First-principles data

- CsGeSbCl6 in P312: PET-OMAD-S (machine-learned potential) second-order elastic constant C44 5.58 GPa, Poisson's ratio from the Hill-averaged bulk and shear moduli 0.360, speed of sound (longitudinal, polycrystalline) 2.523 km/s, S-wave velocity of the polycrystalline material 1.181 km/s, Θ_D (elastic) 121.2 K
- MgHg3S2Se2 in R3m: SG4 second-order elastic constant C44 12.70 GPa, Poisson's ratio from the Hill-averaged bulk and shear moduli 0.375, speed of sound (longitudinal, polycrystalline) 3.302 km/s, S-wave velocity of the polycrystalline material 1.475 km/s, Θ_D (elastic) 166.3 K
- Li2CaSiS4 in I-42m: PET-MAD-S 1.6 (machine-learned potential) second-order elastic constant C44 27.88 GPa, Poisson's ratio from the Hill-averaged bulk and shear moduli 0.278, speed of sound (longitudinal, polycrystalline) 5.916 km/s, S-wave velocity of the polycrystalline material 3.280 km/s, Θ_D (elastic) 405.5 K
- NaAgS in P6_3/mmc: PET-OMAD-S (machine-learned potential) second-order elastic constant C44 12.66 GPa, Poisson's ratio from the Hill-averaged bulk and shear moduli 0.337, speed of sound (longitudinal, polycrystalline) 3.606 km/s, S-wave velocity of the polycrystalline material 1.788 km/s, Θ_D (elastic) 220.1 K
- In3PAs2 in P63mc: PET-MAD-S 1.6 (machine-learned potential) second-order elastic constant C44 22.82 GPa, Poisson's ratio from the Hill-averaged bulk and shear moduli 0.299, H_V (empirical estimate) 4.126 GPa, speed of sound (longitudinal, polycrystalline) 4.247 km/s, S-wave velocity of the polycrystalline material 2.273 km/s, Θ_D (elastic) 250.4 K
- SrLi2O2 in I4_1/amd: rigid-ion Morse (force field) second-order elastic constant C44 20.19 GPa, Poisson's ratio from the Hill-averaged bulk and shear moduli 0.304, speed of sound (longitudinal, polycrystalline) 5.513 km/s, S-wave velocity of the polycrystalline material 2.924 km/s, Θ_D (elastic) 404.9 K
- MgV4AlC2 in P-6m2: MACE-MPA-0 (machine-learned potential) second-order elastic constant C44 81.33 GPa, Poisson's ratio from the Hill-averaged bulk and shear moduli 0.273, speed of sound (longitudinal, polycrystalline) 7.589 km/s, S-wave velocity of the polycrystalline material 4.243 km/s, Θ_D (elastic) 603.0 K
- HgPb3Se3Te in R3m: GFN1-xTB (tight binding) second-order elastic constant C44 17.45 GPa, Poisson's ratio from the Hill-averaged bulk and shear moduli 0.295, speed of sound (longitudinal, polycrystalline) 2.530 km/s, S-wave velocity of the polycrystalline material 1.364 km/s, Θ_D (elastic) 147.0 K
- ZrHf2S2Se4 in P3m1: PET-OMat-S+D3(BJ) (machine-learned potential) second-order elastic constant C44 16.29 GPa, Poisson's ratio from the Hill-averaged bulk and shear moduli 0.220
- HfTi2Zn3 in P4/mmm: PBEsol second-order elastic constant C44 98.83 GPa, Poisson's ratio from the Hill-averaged bulk and shear moduli 0.320
- ordered Hf0.5Zr1.5Hg in P4mm: PET-OMAD-S (machine-learned potential) second-order elastic constant C44 69.30 GPa, Poisson's ratio from the Hill-averaged bulk and shear moduli 0.399, speed of sound (longitudinal, polycrystalline) 3.499 km/s, S-wave velocity of the polycrystalline material 1.438 km/s, Θ_D (elastic) 174.3 K
- Cd2HgS2Te in P3m1: PBEsol second-order elastic constant C44 12.38 GPa, Poisson's ratio from the Hill-averaged bulk and shear moduli 0.368, speed of sound (longitudinal, polycrystalline) 3.413 km/s, S-wave velocity of the polycrystalline material 1.559 km/s, Θ_D (elastic) 172.6 K
- Ni5InTe in P4/mmm: MACE-MPA-0 (machine-learned potential) second-order elastic constant C44 63.35 GPa, Poisson's ratio from the Hill-averaged bulk and shear moduli 0.344, speed of sound (longitudinal, polycrystalline) 4.780 km/s, S-wave velocity of the polycrystalline material 2.329 km/s, Θ_D (elastic) 320.8 K
- TiRu2P2 in I4/mmm: PET-MAD-S 1.6 (machine-learned potential) second-order elastic constant C44 64.28 GPa, Poisson's ratio from the Hill-averaged bulk and shear moduli 0.298, speed of sound (longitudinal, polycrystalline) 6.612 km/s, S-wave velocity of the polycrystalline material 3.546 km/s, Θ_D (elastic) 488.0 K
- La2RuGaSb in P4/mmm: MACE-MPA-0 (machine-learned potential) second-order elastic constant C44 19.37 GPa, Poisson's ratio from the Hill-averaged bulk and shear moduli 0.298, speed of sound (longitudinal, polycrystalline) 3.915 km/s, S-wave velocity of the polycrystalline material 2.100 km/s, Θ_D (elastic) 227.8 K
- HfAuCd2 in F-43m: HSE06 second-order elastic constant C44 62.75 GPa, Poisson's ratio from the Hill-averaged bulk and shear moduli 0.371
- Hf4GaAlN2 in P-6m2: PET-MAD-S 1.6 (machine-learned potential) second-order elastic constant C44 127.1 GPa, Poisson's ratio from the Hill-averaged bulk and shear moduli 0.196, speed of sound (longitudinal, polycrystalline) 5.176 km/s, S-wave velocity of the polycrystalline material 3.182 km/s, Θ_D (elastic) 418.6 K
- VFeCoZn in F-43m: PBEsol second-order elastic constant C44 131.5 GPa, Poisson's ratio from the Hill-averaged bulk and shear moduli 0.299, speed of sound (longitudinal, polycrystalline) 6.650 km/s, S-wave velocity of the polycrystalline material 3.559 km/s, Θ_D (elastic) 529.8 K
- TaVPd2 in P4mm: PET-MAD-S 1.6 (machine-learned potential) second-order elastic constant C44 93.73 GPa, Poisson's ratio from the Hill-averaged bulk and shear moduli 0.368
- PtNiSi4 in R-3m: PET-OMAD-S (machine-learned potential) second-order elastic constant C44 26.51 GPa, Poisson's ratio from the Hill-averaged bulk and shear moduli 0.418, speed of sound (longitudinal, polycrystalline) 5.108 km/s, S-wave velocity of the polycrystalline material 1.917 km/s, Θ_D (elastic) 265.3 K
- ZrAu2Ga in I4/mmm: PET-OMAD-S (machine-learned potential) second-order elastic constant C44 36.10 GPa, Poisson's ratio from the Hill-averaged bulk and shear moduli 0.432, speed of sound (longitudinal, polycrystalline) 3.473 km/s, S-wave velocity of the polycrystalline material 1.198 km/s, Θ_D (elastic) 155.6 K
- TaMoRu3Co3 in P4mm: SevenNet-0 (machine-learned potential) second-order elastic constant C44 76.06 GPa, Poisson's ratio from the Hill-averaged bulk and shear moduli 0.406, speed of sound (longitudinal, polycrystalline) 5.116 km/s, S-wave velocity of the polycrystalline material 2.033 km/s, Θ_D (elastic) 289.4 K
- ordered Ga0.875Al0.125Sb in R3m: PBEsol second-order elastic constant C44 27.30 GPa, Poisson's ratio from the Hill-averaged bulk and shear moduli 0.253, H_V (empirical estimate) 4.592 GPa, speed of sound (longitudinal, polycrystalline) 4.127 km/s, S-wave velocity of the polycrystalline material 2.373 km/s, Θ_D (elastic) 256.5 K
- CdHg3Zn2Te6 in P3m1: PET-MAD-S 1.6 (machine-learned potential) second-order elastic constant C44 13.36 GPa, Poisson's ratio from the Hill-averaged bulk and shear moduli 0.337, speed of sound (longitudinal, polycrystalline) 3.016 km/s, S-wave velocity of the polycrystalline material 1.496 km/s, Θ_D (elastic) 155.7 K